Relaxed structures from a DFT study of As on Ge's site at the perfect screw dislocation in Ge (Fd-3m)

They can include metastable forms and reference structures, such as a clean host or a free molecule. Learned potentials proposed many of the starting structures, and made any amorphous part.

The defect in the dipole's cell (AsGe575, charge -1), relaxed in r2SCAN:
576
Lattice="21.2816 -19.7002 2.0054 20.7081 19.7002 -2.014 0 0 16.0607" pbc="T T T"
Ge 30.151 10.285 -0.964
Ge 13.865 6.897 -0.661
Ge 27.809 7.042 -0.71
Ge 13.871 9.356 -0.729
Ge 27.825 9.493 -0.733
Ge 16.188 10.196 -0.583
Ge 23.169 10.288 -0.551
Ge 16.189 12.654 -0.562
Ge 25.484 13.596 -0.595
Ge 18.551 6.131 -0.482
Ge 25.501 6.196 -0.526
Ge 20.862 6.98 -0.462
Ge 20.854 9.439 -0.514
Ge 23.166 12.748 -0.513
Ge 18.501 13.502 -0.482
Ge 18.481 15.96 -0.362
Ge 23.208 2.883 -0.3
Ge 18.587 3.674 -0.33
Ge 20.787 16.817 -0.331
Ge 20.726 19.271 -0.092
Ge 16.451 0.374 -0.025
Ge 40.824 0.394 -0.038
Ge 14.195 -0.483 0.068
Ge 5.843 0.48 0.073
Ge 36.11 3.604 0.084
As 32.248 3.859 0.113
Ge 5.715 2.926 0.344
Ge 25.753 -3.664 0.409
Ge 14.12 -2.944 0.386
Ge 30.101 0.529 0.365
Ge 28.07 -2.816 0.566
Ge 8.045 3.671 0.597
Ge 11.839 -3.871 0.671
Ge 8.048 6.149 0.716
Ge 11.821 -6.29 0.759
Ge 30.456 -6.972 0.864
Ge 10.358 9.417 0.998
Ge 31.309 9.573 1.04
Ge 9.461 -6.96 1.098
Ge 10.364 6.951 1.077
Ge 31.259 7.155 1.067
Ge 32.769 -6.165 1.212
Ge 12.694 10.192 1.228
Ge 32.757 -3.68 1.31
Ge 28.938 6.314 1.312
Ge 26.664 10.305 1.321
Ge 7.069 -2.768 1.437
Ge 12.758 2.79 1.4
Ge 15.052 6.099 1.398
Ge 17.364 9.393 1.44
Ge 24.341 9.476 1.443
Ge 26.67 12.771 1.364
Ge 15.002 13.5 1.413
Ge 35.079 -2.904 1.521
Ge 28.774 3.891 1.462
Ge 17.371 6.935 1.498
Ge 24.341 7.016 1.491
Ge 19.678 10.239 1.491
Ge 19.672 12.697 1.52
Ge 21.984 13.544 1.517
Ge 4.756 -3.637 1.562
Ge 15.073 3.637 1.564
Ge 22.031 6.164 1.558
Ge 21.958 16.001 1.646
Ge 10.766 -0.566 1.675
Ge 19.758 2.85 1.714
Ge 26.56 2.912 1.665
Ge 22.059 3.704 1.701
Ge 34.965 -0.428 1.756
Ge 26.622 0.446 1.929
Ge 37.301 0.361 1.9
Ge 17.544 -0.458 2.044
Ge 24.368 -0.412 2.01
Ge 2.299 0.436 1.963
Ge 12.982 0.369 1.985
Ge 19.844 0.396 1.993
Ge 6.981 -0.334 2.103
Ge 20.071 -16.851 2.227
Ge 37.162 2.806 2.172
Ge 22.367 -15.989 2.266
Ge 22.23 -3.71 2.304
Ge 17.597 -2.915 2.28
Ge 24.534 -2.857 2.35
Ge 22.327 -13.531 2.414
Ge 19.951 -7.012 2.437
Ge 22.265 -6.167 2.448
Ge 15.291 -3.758 2.394
Ge 4.552 3.741 2.361
Ge 15.338 -13.642 2.547
Ge 17.66 -12.784 2.461
Ge 24.639 -12.686 2.495
Ge 17.643 -10.32 2.524
Ge 24.634 -10.227 2.534
Ge 19.961 -9.472 2.473
Ge 15.302 -6.213 2.532
Ge 26.955 -6.923 2.615
Ge 10.629 -2.889 2.619
Ge 26.949 -9.381 2.675
Ge 29.304 -3.655 2.695
Ge 9.208 3.014 2.728
Ge 32.262 3.913 2.744
Ge 12.969 -9.48 2.757
Ge 12.987 -7.032 2.754
Ge 29.292 -6.126 2.813
Ge 9.109 0.605 3.033
Ge 30.078 0.628 3.002
Ge 32.47 6.318 2.983
Ge 30.138 10.339 3.109
Ge 33.975 -7.051 3.217
Ge 8.291 -6.112 3.183
Ge 11.549 6.108 3.153
Ge 8.316 -3.641 3.291
Ge 30.035 3.048 3.344
Ge 11.553 3.641 3.313
Ge 13.864 9.394 3.288
Ge 27.818 9.517 3.326
Ge 31.609 -2.893 3.354
Ge 13.872 6.928 3.36
Ge 27.798 7.061 3.368
Ge 16.187 10.216 3.42
Ge 16.177 12.678 3.432
Ge 25.481 13.583 3.411
Ge 36.266 -3.729 3.532
Ge 18.545 6.121 3.532
Ge 25.49 6.212 3.51
Ge 20.853 9.431 3.499
Ge 23.167 10.279 3.466
Ge 23.165 12.738 3.5
Ge 18.495 13.514 3.526
Ge 3.553 -2.839 3.626
Ge 16.269 2.814 3.633
Ge 20.857 6.972 3.554
Ge 18.474 15.974 3.644
Ge 38.582 -2.911 3.655
Ge 18.579 3.662 3.687
Ge 25.468 3.756 3.67
Ge 20.781 16.824 3.68
Ge 23.189 2.888 3.754
Ge 38.532 -0.452 3.869
Ge 27.946 -0.344 3.883
Ge 33.936 0.398 3.905
Ge 40.835 0.399 3.94
Ge 20.705 19.278 3.938
Ge 3.392 -0.394 3.959
Ge 21.002 -0.43 4.033
Ge 16.312 0.365 3.999
Ge 23.282 0.432 4.008
Ge 13.994 -0.498 4.119
Ge 5.647 0.463 4.052
Ge 23.533 -16.811 4.244
Ge 18.801 -16.035 4.22
Ge 18.763 -3.738 4.305
Ge 21.067 -2.884 4.282
Ge 31.747 -0.569 4.307
Ge 36.038 3.653 4.295
Ge 18.831 -13.58 4.442
Ge 21.149 -12.73 4.431
Ge 18.788 -6.196 4.439
Ge 25.74 -3.644 4.421
Ge 14.12 -2.942 4.402
Ge 33.709 2.83 4.416
Ge 5.724 2.924 4.359
Ge 25.81 -13.503 4.505
Ge 21.136 -10.269 4.482
Ge 16.477 -9.493 4.55
Ge 23.456 -9.424 4.526
Ge 16.474 -7.034 4.524
Ge 23.45 -6.961 4.48
Ge 14.145 -12.785 4.629
Ge 25.77 -6.112 4.577
Ge 28.055 -2.776 4.55
Ge 28.131 -12.686 4.68
Ge 14.159 -10.328 4.698
Ge 28.129 -10.23 4.696
Ge 11.786 -3.679 4.652
Ge 7.997 3.86 4.651
Ge 8.005 6.279 4.746
Ge 11.777 -6.155 4.767
Ge 30.464 -6.989 4.884
Ge 30.459 -9.448 4.956
Ge 10.364 9.424 5.014
Ge 10.36 6.966 5.085
Ge 31.303 7.053 5.051
Ge 31.332 9.497 5.05
Ge 9.448 -6.913 5.155
Ge 32.818 -6.296 5.213
Ge 32.829 -3.873 5.29
Ge 29.001 6.192 5.323
Ge 12.693 10.205 5.272
Ge 7.078 -2.81 5.422
Ge 12.774 2.749 5.444
Ge 15.051 6.084 5.41
Ge 17.364 9.393 5.442
Ge 26.641 10.335 5.351
Ge 26.649 12.788 5.394
Ge 15.016 13.48 5.435
Ge 35.104 -2.923 5.549
Ge 28.962 3.716 5.472
Ge 17.369 6.931 5.51
Ge 24.33 7.021 5.521
Ge 24.331 9.48 5.47
Ge 19.681 10.24 5.502
Ge 19.675 12.7 5.525
Ge 21.99 13.55 5.527
Ge 4.762 -3.658 5.564
Ge 15.085 3.617 5.585
Ge 22.022 6.17 5.58
Ge 9.083 0.555 5.677
Ge 19.743 2.852 5.741
Ge 26.657 2.926 5.669
Ge 22.039 3.712 5.738
Ge 21.968 16.01 5.651
Ge 35.181 -0.449 5.825
Ge 37.446 0.374 5.938
Ge 26.819 0.476 5.916
Ge 17.538 -0.462 6.011
Ge 6.867 -0.381 5.967
Ge 24.506 -0.394 6.021
Ge 2.297 0.434 6.022
Ge 19.82 0.397 5.985
Ge 20.006 -16.848 6.198
Ge 12.872 0.327 6.154
Ge 37.255 2.818 6.242
Ge 22.326 -15.998 6.251
Ge 22.245 -3.694 6.323
Ge 17.588 -2.917 6.289
Ge 22.325 -13.541 6.424
Ge 15.285 -3.766 6.415
Ge 24.556 -2.842 6.375
Ge 4.542 3.738 6.356
Ge 17.653 -12.76 6.476
Ge 24.64 -12.695 6.509
Ge 17.647 -10.301 6.54
Ge 24.63 -10.237 6.546
Ge 19.965 -9.459 6.492
Ge 19.959 -7 6.456
Ge 15.303 -6.222 6.54
Ge 22.275 -6.154 6.465
Ge 15.332 -13.595 6.583
Ge 26.95 -6.954 6.622
Ge 9.213 2.884 6.593
Ge 12.973 -9.489 6.739
Ge 26.956 -9.42 6.681
Ge 12.979 -7.03 6.719
Ge 29.274 -3.668 6.674
Ge 32.492 3.647 6.706
Ge 29.275 -6.136 6.818
Ge 10.629 -3.015 6.785
Ge 31.731 -0.616 6.946
Ge 32.521 6.12 6.917
Ge 10.735 -0.606 7.065
Ge 30.158 10.283 7.114
Ge 8.266 -6.099 7.231
Ge 31.624 -3.031 7.222
Ge 11.53 6.1 7.16
Ge 33.976 -7.037 7.282
Ge 11.517 3.63 7.292
Ge 27.815 7.051 7.331
Ge 13.872 9.355 7.297
Ge 27.825 9.5 7.31
Ge 8.274 -3.636 7.351
Ge 30.196 2.898 7.439
Ge 13.866 6.898 7.368
Ge 16.191 10.193 7.431
Ge 16.195 12.648 7.442
Ge 25.48 13.6 7.445
Ge 36.289 -3.763 7.542
Ge 25.509 6.201 7.517
Ge 20.852 9.442 7.519
Ge 23.166 10.292 7.489
Ge 23.162 12.752 7.522
Ge 18.505 13.5 7.539
Ge 3.573 -2.841 7.63
Ge 18.55 6.135 7.551
Ge 20.861 6.983 7.577
Ge 38.593 -2.919 7.677
Ge 16.283 2.822 7.663
Ge 18.584 3.678 7.715
Ge 25.525 3.745 7.681
Ge 18.491 15.957 7.654
Ge 20.794 16.816 7.69
Ge 33.878 0.321 7.811
Ge 23.224 2.89 7.759
Ge 38.555 -0.466 7.927
Ge 20.741 19.271 7.923
Ge 3.533 -0.392 7.976
Ge 20.982 -0.427 8.024
Ge 27.852 -0.392 8.033
Ge 16.452 0.374 8.009
Ge 23.282 0.432 7.978
Ge 40.834 0.399 7.979
Ge 14.197 -0.484 8.102
Ge 5.848 0.475 8.099
Ge 23.517 -16.808 8.239
Ge 18.86 -16.024 8.256
Ge 18.757 -3.731 8.317
Ge 21.063 -2.881 8.294
Ge 30.068 0.557 8.322
Ge 36.085 3.618 8.336
Ge 21.152 -12.725 8.44
Ge 25.752 -3.664 8.438
Ge 14.121 -2.945 8.42
Ge 5.721 2.923 8.36
Ge 18.837 -13.569 8.451
Ge 25.811 -13.505 8.526
Ge 21.141 -10.266 8.495
Ge 23.459 -9.423 8.539
Ge 16.466 -7.037 8.542
Ge 23.451 -6.964 8.495
Ge 18.781 -6.192 8.454
Ge 33.778 2.736 8.549
Ge 14.144 -12.777 8.65
Ge 16.473 -9.496 8.57
Ge 25.772 -6.127 8.588
Ge 28.071 -2.818 8.586
Ge 8.049 3.668 8.619
Ge 28.124 -12.668 8.746
Ge 14.145 -10.309 8.717
Ge 28.125 -10.215 8.741
Ge 11.839 -3.873 8.705
Ge 8.049 6.146 8.744
Ge 11.825 -6.292 8.795
Ge 30.461 -6.98 8.892
Ge 30.462 -9.444 8.973
Ge 31.359 6.946 9.023
Ge 10.358 9.41 9.028
Ge 31.366 9.417 9.047
Ge 10.364 6.947 9.105
Ge 9.466 -6.961 9.16
Ge 32.778 -6.182 9.242
Ge 32.787 -3.705 9.341
Ge 28.997 6.279 9.313
Ge 12.694 10.182 9.258
Ge 12.756 2.786 9.429
Ge 29.024 3.862 9.424
Ge 15.049 6.1 9.429
Ge 26.669 10.301 9.363
Ge 26.67 12.768 9.403
Ge 15.025 13.439 9.438
Ge 7.067 -2.77 9.48
Ge 17.366 6.94 9.528
Ge 24.351 7.017 9.531
Ge 17.359 9.399 9.467
Ge 24.344 9.477 9.481
Ge 19.673 10.243 9.522
Ge 19.667 12.7 9.549
Ge 21.978 13.549 9.55
Ge 4.751 -3.634 9.597
Ge 35.13 -2.98 9.561
Ge 15.067 3.637 9.597
Ge 22.038 6.166 9.595
Ge 10.765 -0.567 9.71
Ge 26.734 2.917 9.673
Ge 21.953 16.005 9.678
Ge 35.045 -0.54 9.798
Ge 19.768 2.853 9.757
Ge 22.076 3.706 9.753
Ge 37.351 0.35 9.938
Ge 24.383 -0.401 10.042
Ge 2.311 0.436 9.983
Ge 12.981 0.367 10.018
Ge 19.846 0.398 10.03
Ge 26.644 0.451 9.961
Ge 17.545 -0.459 10.078
Ge 6.979 -0.335 10.137
Ge 20.074 -16.844 10.212
Ge 37.366 2.806 10.22
Ge 22.371 -15.985 10.265
Ge 22.238 -3.703 10.335
Ge 17.597 -2.917 10.313
Ge 22.325 -13.529 10.438
Ge 15.29 -3.765 10.427
Ge 24.543 -2.849 10.379
Ge 4.564 3.742 10.375
Ge 17.658 -12.771 10.492
Ge 24.638 -12.685 10.522
Ge 19.965 -9.466 10.506
Ge 19.955 -7.006 10.468
Ge 22.27 -6.161 10.478
Ge 15.339 -13.617 10.591
Ge 17.648 -10.311 10.557
Ge 24.634 -10.226 10.562
Ge 26.957 -6.924 10.644
Ge 15.303 -6.221 10.564
Ge 26.951 -9.382 10.703
Ge 29.315 -3.659 10.716
Ge 10.627 -2.892 10.653
Ge 12.986 -9.503 10.784
Ge 12.989 -7.052 10.786
Ge 29.296 -6.13 10.838
Ge 9.202 3.013 10.757
Ge 32.614 3.601 10.847
Ge 30.103 0.591 10.964
Ge 32.571 6.073 10.956
Ge 9.107 0.604 11.068
Ge 30.186 10.228 11.121
Ge 8.297 -6.126 11.235
Ge 11.546 6.106 11.184
Ge 33.98 -7.065 11.25
Ge 8.316 -3.648 11.336
Ge 30.253 2.986 11.346
Ge 11.549 3.638 11.34
Ge 13.861 9.391 11.323
Ge 27.842 9.48 11.349
Ge 31.631 -2.911 11.369
Ge 13.869 6.925 11.392
Ge 27.844 7.021 11.38
Ge 25.477 13.585 11.443
Ge 36.317 -3.82 11.549
Ge 25.525 6.197 11.533
Ge 20.848 9.435 11.529
Ge 16.187 10.206 11.461
Ge 23.162 10.283 11.496
Ge 16.181 12.662 11.481
Ge 23.16 12.742 11.531
Ge 18.541 6.125 11.562
Ge 20.854 6.975 11.583
Ge 18.495 13.506 11.564
Ge 38.608 -2.936 11.682
Ge 3.547 -2.835 11.66
Ge 16.263 2.812 11.662
Ge 18.571 3.665 11.715
Ge 25.582 3.741 11.684
Ge 18.478 15.964 11.686
Ge 20.78 16.821 11.719
Ge 23.265 2.889 11.78
Ge 38.581 -0.479 11.892
Ge 27.977 -0.354 11.904
Ge 34.062 0.266 11.923
Ge 3.388 -0.39 11.992
Ge 16.309 0.363 12.029
Ge 23.299 0.433 12.042
Ge 40.874 0.388 11.966
Ge 20.709 19.274 11.982
Ge 13.992 -0.504 12.149
Ge 21.013 -0.426 12.064
Ge 5.644 0.466 12.084
Ge 23.552 -16.81 12.245
Ge 18.939 -16.028 12.254
Ge 18.767 -3.737 12.335
Ge 21.073 -2.882 12.313
Ge 31.796 -0.574 12.264
Ge 36.271 3.624 12.283
Ge 25.747 -3.644 12.449
Ge 14.118 -2.95 12.433
Ge 5.716 2.927 12.389
Ge 18.843 -13.574 12.471
Ge 25.812 -13.503 12.531
Ge 21.157 -12.722 12.462
Ge 21.143 -10.262 12.514
Ge 23.454 -6.958 12.51
Ge 18.791 -6.196 12.471
Ge 16.482 -9.498 12.587
Ge 23.461 -9.419 12.556
Ge 16.477 -7.039 12.557
Ge 25.774 -6.112 12.606
Ge 28.065 -2.785 12.572
Ge 34.07 2.648 12.58
Ge 14.173 -12.798 12.667
Ge 28.132 -12.688 12.708
Ge 14.167 -10.341 12.738
Ge 28.128 -10.232 12.726
Ge 11.783 -3.692 12.682
Ge 7.992 3.859 12.682
Ge 11.78 -6.173 12.793
Ge 8.002 6.278 12.777
Ge 30.46 -6.997 12.914
Ge 30.457 -9.454 12.986
Ge 10.36 9.423 13.047
Ge 31.367 6.859 13.07
Ge 10.358 6.965 13.116
Ge 31.372 9.368 13.084
Ge 9.474 -6.99 13.176
Ge 32.814 -6.311 13.244
Ge 32.827 -3.893 13.321
Ge 12.689 10.203 13.307
Ge 15.048 6.083 13.441
Ge 29.025 6.154 13.357
Ge 26.649 10.321 13.364
Ge 26.654 12.776 13.413
Ge 7.073 -2.803 13.454
Ge 12.767 2.748 13.473
Ge 29.117 3.684 13.484
Ge 17.366 6.931 13.545
Ge 24.339 7.015 13.533
Ge 17.361 9.393 13.485
Ge 24.335 9.474 13.489
Ge 19.678 10.239 13.535
Ge 15.015 13.461 13.491
Ge 4.757 -3.655 13.597
Ge 35.152 -3.069 13.558
Ge 15.079 3.616 13.613
Ge 22.027 6.168 13.6
Ge 19.673 12.699 13.564
Ge 21.987 13.55 13.561
Ge 9.079 0.556 13.71
Ge 26.761 2.908 13.709
Ge 22.051 3.709 13.738
Ge 21.965 16.01 13.69
Ge 35.275 -0.653 13.801
Ge 19.749 2.85 13.753
Ge 37.485 0.339 13.946
Ge 26.854 0.461 13.948
Ge 17.537 -0.465 14.039
Ge 6.861 -0.376 14.002
Ge 19.82 0.395 14.011
Ge 24.526 -0.394 14.052
Ge 2.298 0.434 14.061
Ge 20.122 -16.856 14.218
Ge 12.868 0.325 14.181
Ge 37.468 2.805 14.219
Ge 22.404 -15.996 14.276
Ge 17.587 -2.921 14.317
Ge 15.284 -3.773 14.444
Ge 22.251 -3.694 14.353
Ge 24.563 -2.842 14.405
Ge 4.546 3.741 14.4
Ge 22.338 -13.538 14.452
Ge 17.665 -12.764 14.518
Ge 24.649 -12.691 14.538
Ge 19.97 -9.459 14.525
Ge 19.962 -7 14.487
Ge 22.278 -6.153 14.496
Ge 15.353 -13.629 14.617
Ge 17.653 -10.305 14.577
Ge 24.634 -10.234 14.577
Ge 15.299 -6.231 14.571
Ge 9.205 2.885 14.629
Ge 26.958 -9.419 14.711
Ge 26.949 -6.954 14.653
Ge 29.265 -3.669 14.704
Ge 12.971 -9.505 14.765
Ge 12.974 -7.042 14.751
Ge 29.272 -6.136 14.848
Ge 10.629 -3.017 14.81
Ge 31.705 -0.611 14.902
Ge 10.733 -0.608 15.092
Ge 34.046 2.592 15.146
Ge 8.271 -6.113 15.228
Ge 31.609 -3.02 15.238
Ge 11.528 6.101 15.192
Ge 32.476 6.192 15.178
Ge 33.97 -7.039 15.32
Ge 11.513 3.63 15.323
Ge 8.277 -3.647 15.365
Ge 36.286 -3.787 15.609
Ge 33.92 0.196 15.646
Ge 38.588 -2.929 15.719
Ge 3.57 -2.839 15.665
Ge 16.283 2.821 15.686
Ge 30.021 2.899 15.676
Ge 25.505 3.739 15.668
Ge 38.545 -0.475 15.966
Ge 3.529 -0.391 16.017
Ge 20.98 -0.432 16.049
Ge 23.281 0.426 16.001
Ge 27.871 -0.388 16.079
Ge 23.526 -16.809 16.293
Ge 19.012 -16.026 16.267
Ge 18.754 -3.737 16.346
Ge 21.061 -2.886 16.322
Ge 18.862 -13.576 16.481
Ge 21.168 -12.72 16.473
Ge 21.149 -10.264 16.526
Ge 23.454 -6.963 16.527
Ge 18.777 -6.199 16.484
Ge 25.812 -13.502 16.559
Ge 16.463 -9.509 16.604
Ge 23.464 -9.421 16.57
Ge 16.459 -7.046 16.573
Ge 25.773 -6.126 16.62
Ge 14.129 -12.801 16.698
Ge 28.125 -12.665 16.778
Ge 14.124 -10.318 16.75
Ge 28.125 -10.212 16.773
Ge 30.461 -9.438 17.005
